Calculated properties

Ta3NbO10 (Amm2), +0.8% biaxial strain in the (001) plane | PBEsol | computed min. direct gap: 2.635 eV
KBiHfTiO6 (F-43m) | r2SCAN | computed min. direct gap: 1.716 eV
thallium gallium sulfide (TlGaS<sub>2</sub>) (I4/mcm, #140), fixed TlGaSe<sub>2</sub> cell | LDA | computed min. direct gap: 0.544 eV; vs experimental value: unstrained TlGaS2 (monoclinic, C2/c): smallest direct gap 2.62 eV (single crystal, low temperature, exciton peak plus estimated exciton binding energy, exciton absorption)
Li<sub>2</sub>IBr (P4/mmm, #123) | GW (G₀W₀@PBE) | computed min. direct gap: 6.234 eV